Calculated properties

Compound & Case & Theory & Remark & Log10 of the Eyring rate per bond in s⁻¹ (80 °C, 1 mol/L of etchant) \\
\hline
HF2⁻ attack on the germanium model cluster GeH(GeH3)2-H in water with cleavage of the Ge–H bond & 1 further explicit water, etchant at 1 mol/L, direct path with no adduct & r2SCAN-D4/SMD//B3LYP-D4 & this method missed its lab check; the change with temperature is unreliable; with so few waters the separated reactants lie too high, so the etchant seems too reactive; ωB97M-V's barriers for Ge and SiGe are far above those from measured etch rates & -6.3 \\